Simulation summary

Compound; Space group; System; Theory; net p-electron spin within the atom's projector augmented-wave sphere [electrons]
wurtzite GaN; P6₃mc; arsenic substituting for nitrogen paired with lithium substituting for gallium, charge -1, spin 1/2, about C3v symmetry, nucleus: N with 4 Ga at 1.94 to 1.96 Å, 3.46 Å from the atom with the most spin, mean of 3 alike; hybrid DFT (HSE06); 0.023
α-Al₂O₃; R-3c; hafnium substituting for aluminum paired with the oxygen vacancy, charge -2, spin 1/2, about C1 symmetry, nucleus: O with 4 Al at 1.86 to 2.03 Å, 3.39 Å from the atom with the most spin; hybrid DFT (HSE06); 0.022
monoclinic HfO2; P21/c; Lu on Hf's site next to Nb on Hf's site, charge +1, spin 1/2, about C1 symmetry, nucleus: O with 1 Nb at 1.89 Å, 1 Hf at 2.21 Å and 1 Lu at 2.21 Å, 2.85 Å from the atom with the most spin; hybrid DFT (HSE06); 0.021